Simulation summary

1. MgNiGaO4 (Imma), +1% (100) biaxial strain, out-of-plane dimension fixed: DFT (PBEsol) DOS near E_F (about ±0.4 eV) 0.248 states/eV per atom, degree of spin polarisation around E_F 60.65 %, maximum local spin moment 0.729 μ_B, E_strain 2.403 meV/atom, mean in-plane stress σ_∥ (positive = tensile) 4.267 GPa
2. VCrN (P-31m): DFT (LDA) DOS near E_F (about ±0.4 eV) 0.922 states/eV per atom
3. C8H6N2O2Te4 (P-1): optB88-vdW DOS near E_F (about ±0.4 eV) 0.098 states/eV per atom
4. Ta2TiNb12 (I4/m), ε_[001] = -1.5%, uniaxial: r2SCAN+D3(BJ) DOS near E_F (about ±0.4 eV) 1.379 states/eV per atom
5. W6Fe7 mu phase: DFT (r2SCAN) DOS near E_F (about ±0.4 eV) 0.844 states/eV per atom, degree of spin polarisation around E_F -2.14 %, maximum local spin moment 2.686 μ_B
6. Zr3Hf5Si8 (Pm): WC DOS near E_F (about ±0.4 eV) 0.285 states/eV per atom
7. Sn2Re2Se5Te3 (P3m1), at 6 GPa: r2SCAN+rVV10 (remark: doubtful: the average over energy may be far from the value at the Fermi level itself, and can even change the other way) DOS near E_F (about ±0.4 eV) 0.538 states/eV per atom
8. Ru5RhAl6 (Cmmm): DFT (PBEsol) DOS near E_F (about ±0.4 eV) 0.666 states/eV per atom
9. C20H20F6O4PS12 (P-1): r2SCAN+rVV10 DOS near E_F (about ±0.4 eV) 0.067 states/eV per atom
10. Sn4SbAs2 (C2): DFT (PBEsol) DOS near E_F (about ±0.4 eV) 0.437 states/eV per atom, total energy with respect to the I-42m-ordered phase 23.57 meV/atom
11. GeTeSe (P-3m1), on the lattice of PtTeSe: r2SCAN+rVV10 DOS near E_F (about ±0.4 eV) 0.495 states/eV per atom
12. Pt2Re2Se5Te3 (P3m1): rev-vdW-DF2 DOS near E_F (about ±0.4 eV) 0.673 states/eV per atom, degree of spin polarisation around E_F 2.83 %